{"compound": "C", "space_group": "P63/mmc", "method": "r2SCAN+rVV10", "layer strain upon isolation from the bulk [%]": 0.0, "center-to-center distance between adjacent layers in the bulk [Å]": 3.41, "minimum interatomic separation between neighbouring layers [Å]": 3.34}
{"compound": "rhombohedral Mg3N2(0001) surface", "space_group": "R-3c", "system": "N termination above 3 Mg, from the bulk band edges", "method": "DFT-r2SCAN", "EA [eV]": 3.55}